{"compound": "Si0.5Ge0.5(100)-(2×1), with one Cl on each dimer atom versus amorphous SiO2 with 4.1 OH per nm²", "system": "initial uptake of Ge2H6 with no inhibitor, precursor at 10 Pa", "method": "transition-state theory on rev-vdW-DF2//r2SCAN+rVV10 (no better than guessing on published processes)", "remark": "this method missed its lab check on sticking probabilities; first steps on ideal surfaces, not a film's selectivity; one patch of a glass that a learned potential made; the limits are for a further step that takes 1 s or no time; the slab has a lower form; this approach missed its lab check on selectivity; uptake on Cl-terminated SiGe may be too low", "common logarithm of the uptake rate on Cl-terminated SiGe normalized to that on SiO₂ (lower limit, 400 °C)": -6.3, "common logarithm of the uptake rate on Cl-terminated SiGe normalized to that on SiO₂ (lower limit, 500 °C)": -7.2, "common logarithm of the uptake rate on Cl-terminated SiGe normalized to that on SiO₂ (lower limit, 600 °C)": -7.9, "upper limit of log10(uptake rate on Cl-terminated SiGe / uptake rate on SiO₂) at 400 °C": 0.6, "upper limit of log10(uptake rate on Cl-terminated SiGe / uptake rate on SiO₂) at 500 °C": 0.5, "upper limit of log10(uptake rate on Cl-terminated SiGe / uptake rate on SiO₂) at 600 °C": 0.5}